{"formula": "rocksalt BiSc", "case": "(001) facet, 14.9 Å thick", "xc": "DFT (PBE)", "remark": "doubtful: it includes the strain energy of another functional's geometry", "surface energy [J/m2]": 0.43}
{"formula": "NSeTa", "sg": "P21/c", "case": "(001) facet, 11.2 Å thick", "xc": "r2SCAN+rVV10", "remark": "doubtful: it includes the strain energy of another functional's geometry", "surface energy [J/m2]": 1.34}